Simulation summary

Within r²SCAN, an O atom (bonded to 1 In and 3 Zn; 2.68 Å from the defect) at an O vacancy holding two H (charge 0; as two H on metals; the missing O was bonded to 3 In and 1 Zn; nearest metals Zn at 1.9 Å, In at 2.1 Å, In at 2.2 Å, In at 2.7 Å and Zn at 3.2 Å) in amorphous indium-zinc oxide (1:1 In:Zn) (remark: not checked against measurements; a learned potential made the glass; with the core hole its sign may differ) is found to have an initial-state O 1s binding-energy shift (relative to its element's mean in the defect-free film) of -0.19 eV and an initial-state O 1s binding-energy shift (relative to the same atom without the defect) of 0.02 eV. Within HSE06, Mg on Ga's site next to a vacancy of Ga in wurtzite GaN in P63mc (charge -1, spin 3/2, about C1 symmetry, nucleus: N with 2 Ga at 1.89 Å and 1 Mg at 2.01 Å, with the most spin) is found to have an isotropic ¹⁴N hyperfine coupling a of 11.0 MHz, an axial ¹⁴N hyperfine coupling b (A∥ = a + 2b) of 12.5 MHz, a quadrupole coupling eQVzz/h of ¹⁴N of 4.86 MHz, a field-gradient asymmetry η of 0.56, a net spin on the atom (in its Voronoi cell) of 0.848 electrons and a net s spin on the atom (in its PAW sphere) of 0.022 electrons.